{"compound": "amorphous SiCN:H with a hydrogen content of 21 at.% (simulation cell Si46N32C26H28)", "system": "reaction Si-N + H2 → Si-H + H-N of one molecule with one Si-N bond, at one 1.74 Å bond picked as typical, with the attacked Si bonded to 2 N and 2 C, and the leaving N to 3 Si at angles of 90° and 129° to the bond, before the molecule comes", "method": "r2SCAN+rVV10", "remark": "the glass is a bond-switching model", "net Bader charge of the silicon atom under attack [e]": 2.96, "QTAIM charge of the leaving N atom [e]": -2.32}
{"compound": "non-crystalline silicon oxycarbide containing 9 atom % C but no H (simulation cell Si42C10O64)", "system": "reaction Si-O + CH3OH → Si-OCH3 + H-O of one molecule with one Si-O bond, selected typical bond: 1.66 Å, target Si coordination: 3 O and 1 C, leaving O coordination: 2 Si, bond angle at that O: 129°, reported for the transition state", "method": "r2SCAN+rVV10", "remark": "the glass is a bond-switching model", "net Bader charge of the silicon atom under attack [e]": 3.11, "QTAIM charge of the leaving O atom [e]": -1.54, "atoms-in-molecules (AIM) net charge of the molecule's oxygen [e]": -1.32, "Bader charge of the transferred hydrogen [e]": 0.65}